DFT results

bare (110)-oriented molybdenum surface, surface Mo atom (bonded to H and 10 Mo; level with the adsorbate-free surface's top heavy atom; one of 2 alike) beside reacted SiH3(NiPr2) (split into C6H16NSi (on Mo) and H (on Mo)), coverage 0.89 per nm²
functional: r²SCAN+rVV10
remark: other products may be lower
d(Mo–H): 1.93 angstrom
lower end of the Mo–Mo bond-length range: 2.66 angstrom
longest Mo–Mo bond length: 3.14 angstrom